Compound, Case, Theory, Remark, ⟨ICOHP⟩ of intact C–C back bonds prior to surface modification (lifted surface C bearing 1 added H) [eV], "Average ICOHP of the intact back bonds to C after modification, for a lifted surface C atom bonded to 1 added H [eV]"
"diamond(111), with one H on each top C atom, after adsorbing 4.6 H per nm²", 0.88 nm² cell, r2SCAN+rVV10, "a rebuilt layer, which a real surface needn't reach; from a provisional projection", -10.78, -17.37